two-layer FeGa<sub>2</sub>S<sub>4</sub>; r²SCAN+rVV10; out-of-plane interlayer force constant per unit area: 46.8 GPa/nm; shear stiffness K<sub>s</sub>: 12.0 GPa/nm; z<sub>min</sub>(upper-layer nuclei) − z<sub>max</sub>(lower-layer nuclei): 3.187 angstrom
double-layer Bi; r²SCAN+rVV10 (remark: this method failed a lab check: normal stiffness); out-of-plane interlayer force constant per unit area: 59.6 GPa/nm
two-layer PdTeSe; r²SCAN+rVV10; out-of-plane interlayer force constant per unit area: 143.5 GPa/nm; shear stiffness K<sub>s</sub>: 49.7 GPa/nm; z<sub>min</sub>(upper-layer nuclei) − z<sub>max</sub>(lower-layer nuclei): 2.385 angstrom
two-layer Pb<sub>5</sub>S<sub>2</sub>I<sub>6</sub>; r²SCAN+rVV10 (remark: this method failed a lab check: normal stiffness); out-of-plane interlayer force constant per unit area: 55.2 GPa/nm
two-layer NbPdTe<sub>5</sub>; r²SCAN+rVV10; out-of-plane interlayer force constant per unit area: 48.7 GPa/nm; shear stiffness K<sub>s</sub>: 11.1 GPa/nm; z<sub>min</sub>(upper-layer nuclei) − z<sub>max</sub>(lower-layer nuclei): 2.318 angstrom
two-layer SbPO<sub>4</sub>; r²SCAN+rVV10 (remark: this method failed a lab check: normal stiffness); out-of-plane interlayer force constant per unit area: 115.5 GPa/nm
bilayer Nb2CuSe4; r²SCAN+rVV10; out-of-plane interlayer force constant per unit area: 73.4 GPa/nm; shear stiffness K<sub>s</sub>: 10.6 GPa/nm; z<sub>min</sub>(upper-layer nuclei) − z<sub>max</sub>(lower-layer nuclei): 3.148 angstrom
two-layer BiSe<sub>2</sub>O<sub>5</sub>(OH); r²SCAN+rVV10 (remark: this method failed a lab check: normal stiffness); out-of-plane interlayer force constant per unit area: 59.7 GPa/nm
bilayer HfGeTe4; r²SCAN+rVV10; out-of-plane interlayer force constant per unit area: 40.7 GPa/nm; shear stiffness K<sub>s</sub>: 24.7 GPa/nm; z<sub>min</sub>(upper-layer nuclei) − z<sub>max</sub>(lower-layer nuclei): 0.647 angstrom
two-layer PdSe<sub>2</sub>; r²SCAN+rVV10; out-of-plane interlayer force constant per unit area: 76.1 GPa/nm; shear stiffness K<sub>s</sub>: 26.6 GPa/nm; z<sub>min</sub>(upper-layer nuclei) − z<sub>max</sub>(lower-layer nuclei): 2.421 angstrom
two-layer AlSiTe<sub>3</sub>; r²SCAN+rVV10; out-of-plane interlayer force constant per unit area: 40.0 GPa/nm; shear stiffness K<sub>s</sub>: 10.4 GPa/nm; z<sub>min</sub>(upper-layer nuclei) − z<sub>max</sub>(lower-layer nuclei): 3.625 angstrom
bilayer Ta2PdS6; r²SCAN+rVV10; out-of-plane interlayer force constant per unit area: 63.4 GPa/nm; shear stiffness K<sub>s</sub>: 26.0 GPa/nm; z<sub>min</sub>(upper-layer nuclei) − z<sub>max</sub>(lower-layer nuclei): 2.273 angstrom
two-layer CdI<sub>2</sub>; r²SCAN+rVV10 (remark: this method failed a lab check: normal stiffness); out-of-plane interlayer force constant per unit area: 32.4 GPa/nm
bilayer MoTe2; r²SCAN+rVV10; out-of-plane interlayer force constant per unit area: 59.8 GPa/nm; shear stiffness K<sub>s</sub>: 26.0 GPa/nm; z<sub>min</sub>(upper-layer nuclei) − z<sub>max</sub>(lower-layer nuclei): 3.509 angstrom
two-layer Ti<sub>5</sub>P<sub>2</sub>Te<sub>4</sub>; r²SCAN+rVV10; out-of-plane interlayer force constant per unit area: 40.3 GPa/nm; shear stiffness K<sub>s</sub>: 13.4 GPa/nm; z<sub>min</sub>(upper-layer nuclei) − z<sub>max</sub>(lower-layer nuclei): 3.428 angstrom
two-layer PtI<sub>2</sub>; r²SCAN+rVV10 (remark: this method failed a lab check: normal stiffness); out-of-plane interlayer force constant per unit area: 47.3 GPa/nm
bilayer GaSiTe3; r²SCAN+rVV10; out-of-plane interlayer force constant per unit area: 42.5 GPa/nm; shear stiffness K<sub>s</sub>: 11.3 GPa/nm; z<sub>min</sub>(upper-layer nuclei) − z<sub>max</sub>(lower-layer nuclei): 3.527 angstrom
two-layer NbOsS<sub>4</sub>; r²SCAN+rVV10; out-of-plane interlayer force constant per unit area: 74.1 GPa/nm; shear stiffness K<sub>s</sub>: 21.2 GPa/nm; z<sub>min</sub>(upper-layer nuclei) − z<sub>max</sub>(lower-layer nuclei): 2.546 angstrom
bilayer Ni(OH)2; r²SCAN+rVV10 (remark: this method failed a lab check: normal stiffness); out-of-plane interlayer force constant per unit area: 177.5 GPa/nm
two-layer CoI<sub>2</sub>; r²SCAN+rVV10 (remark: this method failed a lab check: normal stiffness); out-of-plane interlayer force constant per unit area: 37.8 GPa/nm
two-layer Bi<sub>2</sub>Se<sub>2</sub>S; r²SCAN+rVV10; out-of-plane interlayer force constant per unit area: 39.8 GPa/nm; shear stiffness K<sub>s</sub>: 16.6 GPa/nm; z<sub>min</sub>(upper-layer nuclei) − z<sub>max</sub>(lower-layer nuclei): 2.857 angstrom
bilayer Nb3Br8; r²SCAN+rVV10 (remark: this method failed a lab check: normal stiffness); out-of-plane interlayer force constant per unit area: 48.5 GPa/nm
two-layer NbCoTe<sub>2</sub>; r²SCAN+rVV10; out-of-plane interlayer force constant per unit area: 54.6 GPa/nm; shear stiffness K<sub>s</sub>: 13.3 GPa/nm; z<sub>min</sub>(upper-layer nuclei) − z<sub>max</sub>(lower-layer nuclei): 2.739 angstrom
two-layer CoBr<sub>2</sub>; r²SCAN+rVV10 (remark: this method failed a lab check: normal stiffness); out-of-plane interlayer force constant per unit area: 44.3 GPa/nm
bilayer CrCu2S4; r²SCAN+rVV10; out-of-plane interlayer force constant per unit area: 63.4 GPa/nm; shear stiffness K<sub>s</sub>: 25.4 GPa/nm; z<sub>min</sub>(upper-layer nuclei) − z<sub>max</sub>(lower-layer nuclei): 2.434 angstrom
two-layer Ni<sub>2</sub>AsTe<sub>2</sub>; r²SCAN+rVV10; out-of-plane interlayer force constant per unit area: 40.6 GPa/nm; shear stiffness K<sub>s</sub>: 11.1 GPa/nm; z<sub>min</sub>(upper-layer nuclei) − z<sub>max</sub>(lower-layer nuclei): 3.368 angstrom
two-layer CrAgP<sub>2</sub>Se<sub>6</sub>; r²SCAN+rVV10; out-of-plane interlayer force constant per unit area: 48.0 GPa/nm; shear stiffness K<sub>s</sub>: 11.1 GPa/nm; z<sub>min</sub>(upper-layer nuclei) − z<sub>max</sub>(lower-layer nuclei): 3.344 angstrom
two-layer Nb<sub>2</sub>PdS<sub>6</sub>; r²SCAN+rVV10; out-of-plane interlayer force constant per unit area: 65.4 GPa/nm; shear stiffness K<sub>s</sub>: 25.8 GPa/nm; z<sub>min</sub>(upper-layer nuclei) − z<sub>max</sub>(lower-layer nuclei): 2.247 angstrom
two-layer CdPSe<sub>3</sub>; r²SCAN+rVV10; out-of-plane interlayer force constant per unit area: 43.0 GPa/nm; shear stiffness K<sub>s</sub>: 14.9 GPa/nm; z<sub>min</sub>(upper-layer nuclei) − z<sub>max</sub>(lower-layer nuclei): 3.224 angstrom
two-layer ScTe<sub>3</sub>; r²SCAN+rVV10; out-of-plane interlayer force constant per unit area: 55.9 GPa/nm; shear stiffness K<sub>s</sub>: 13.4 GPa/nm; z<sub>min</sub>(upper-layer nuclei) − z<sub>max</sub>(lower-layer nuclei): 3.739 angstrom
two-layer Hf<sub>3</sub>Te<sub>2</sub>; r²SCAN+rVV10; out-of-plane interlayer force constant per unit area: 59.7 GPa/nm; shear stiffness K<sub>s</sub>: 26.3 GPa/nm; z<sub>min</sub>(upper-layer nuclei) − z<sub>max</sub>(lower-layer nuclei): 3.085 angstrom
two-layer Pd<sub>2</sub>SbTe<sub>2</sub>; r²SCAN+rVV10; out-of-plane interlayer force constant per unit area: 116.3 GPa/nm; shear stiffness K<sub>s</sub>: 52.8 GPa/nm; z<sub>min</sub>(upper-layer nuclei) − z<sub>max</sub>(lower-layer nuclei): 2.467 angstrom